With PBE+U, we obtain for rubidium iron tetrafluoride (RbFeF4) in Pmmn a magnetization M of 0.00 μB per atom.
Calculations on CrGaS2Cl2 in Pmm2 with HSEsol yield a magnetization M of 0.50 μB per atom.
With WC, we obtain for bismuth iron oxide (BiFeO3) in R3c (remark: not the ground state) a magnetization M of 0.70 μB per atom. In the lab, BiFeO3 (perovskite) shows a saturation moment per atom of 0.01 μB (in a saturating field, 5 K, weak ferromagnetism of canted antiferromagnet, epitaxial film, SQUID magnetometry).
With DFT-PBE, we obtain for Ti3Rh3Co2 in Pbam a magnetization M of 0.00 μB per atom.
With DFT-PBEsol, we obtain for Co3Au3Sn2 in Amm2 (-1% axial strain in the [100] direction) a magnetization M of 0.51 μB per atom.
Calculations on C2/c iron(II) metasilicate clinopyroxene (ferromagnetic configuration) with DFT-PBEsol yield a magnetization M of 0.80 μB per atom.
Calculations on HfTiCr2N4 in P2/m with DFT-PBEsol yield a magnetization M of 0.51 μB per atom.
Calculations on a nanosheet of VMoSeTe3 with DFT-PBEsol yield a magnetization M of 0.15 μB per atom.
With DFT (LDA), we obtain for MnFeGa2F10 in C2/m (+3% biaxial strain in the (001) plane) a magnetization M of 0.64 μB per atom.
With DFT-PBEsol, we obtain for Ba2LaRuO6 in P-1 (+2% axial strain in the [100] direction) a magnetization M of 0.30 μB per atom.
With DFT-PBEsol, we obtain for tetragonal perovskite calcium manganese oxide a magnetization M of 0.00 μB per atom.
With DFT-PBE, we obtain for SrCo2As4 in Fddd a magnetization M of 0.14 μB per atom.
Calculations on Ni2ZnPb in Fm-3m (on the lattice of Ni2ZnGe) with DFT (r2SCAN) yield a magnetization M of 0.00 μB per atom.
With DFT-PBEsol, we obtain for PdCo7Si4 in Pmm2 a magnetization M of 0.12 μB per atom.
With r²SCAN+rVV10, we obtain for TiVI6 in P-31m (-0.5% uniaxial strain along [0001]) a magnetization M of 0.37 μB per atom.
With DFT-PBE, we obtain for L12 Fe3Ga a magnetization M of 1.72 μB per atom.
With DFT (r2SCAN), we obtain for VNb2CN2 in I4mm a magnetization M of 0.29 μB per atom.
Calculations on diiron trioxide (Fe2O3) in R-3c with WC yield a magnetization M of 0.40 μB per atom. Measurements on Fe2O3 (γ, Fd-3m) find a saturation moment per atom of 0.48 μB (per Fe8/3O4 formula unit).
Calculations on NbV3O8 in Cmmm with DFT-PBEsol yield a magnetization M of 0.33 μB per atom.
Calculations on SrMn2As2 in P-3m1 with DFT (r2SCAN) (remark: not the ground state) yield a magnetization M of 1.32 μB per atom.
With WC, we obtain for Cu3Co in Fm-3m (with the lattice vectors of Cu3Al) a magnetization M of 0.39 μB per atom.
With DFT (r2SCAN), we obtain for CoPd6Si in P4/mmm a magnetization M of 0.00 μB per atom.
With DFT-PBE, we obtain for Y3NiAlS7 in P63 (spins ferromagnetic) a magnetization M of 0.17 μB per atom.
Calculations on Be3CoO4 in I-42m with DFT-PBEsol yield a magnetization M of 0.38 μB per atom.